Within hybrid DFT (HSE06), the (100) surface of Ba2HfSe4 in I4/mmm (7.7 Å film) is found to have a conduction band minimum below the vacuum level of 3.08 eV.
Within DFT-PBEsol, Sb incorporated on the Te sublattice (Sb(Te)) in Cd3 Se2 Te2 Zn1 in Amm2, orthorhombic (1 out of 8) is found to have a theoretical ε(lowest unoccupied) − ε(highest occupied) of 0.000 eV.
A neutral Ni vacancy defect (Va(Ni)) (8-fold site) in Ni2 Te3 V1 in P2_1/m, monoclinic (24-atom simulation cell) was studied in rVV10, where its DOS near EF (about ±0.4 eV) equals 0.705 states/eV per atom.
Within optB86b-vdW, Al4 Co1 Ir2 in R-3m, rhombohedral (remark: doubtful: it includes the strain energy of another functional's geometry) is found to have a formation energy of -0.75 eV per atom.
Ag incorporated on the Mo sublattice (Ag(Mo)) (site 2 of 2) in MoN (molybdenum mononitride) in P6_3/mmc, hexagonal (1 out of 16) was studied in DFT (r2SCAN), where its DOS near EF (about ±0.4 eV) equals 0.396 states/eV per atom.
Within DFT (LDA), the (10-10) facet of O1 Pb2 Ti6 in P-3m1, trigonal (t_film = 10.3 Å) is found to have an electron work function of 4.25 eV.
Cs2SeF2Cl4 in I4/mmm was studied in hybrid DFT (HSE06), where its theoretical largest energy gap near the Fermi level equals 3.558 eV and its theoretical ε(lowest unoccupied) − ε(highest occupied) equals 3.558 eV.
A neutral S vacancy defect (v(S)) (site 2 of 4) in Cd3 S4 Zn1 in Cc, monoclinic (32-site supercell, all Δμ = 0 relative to the elemental phases) was studied in hybrid DFT (HSE06) (remark: doubtful: it includes the strain energy of another functional's geometry), where its E_form equals 2.89 eV.
A neutral interstitial Li atom (Li(i)) in Ba4 Ni1 O6 in R-3c, rhombohedral (44-site supercell, all Δμ = 0 relative to the elemental phases) was studied in GAM (remark: doubtful: it includes the strain energy of another functional's geometry), where its E_form equals -0.23 eV.
The (010) facet of Mg1 Pb3 S3 Se1 in Cm, monoclinic (t_film = 8.2 Å) was studied in MACE-MPA-0 (machine-learned potential), where its surface energy per unit area equals 0.22 J m⁻².
Within DFT-PBEsol, Co3 Cu3 Ni1 in R3m, rhombohedral is found to have a cell parameter a of 2.463 Å and a lattice parameter c of 43.09 Å.
Within mBEEF, the (110) facet of cubic magnesium dioxide (t_film = 3.4 Å) is found to have an IP of 6.39 eV.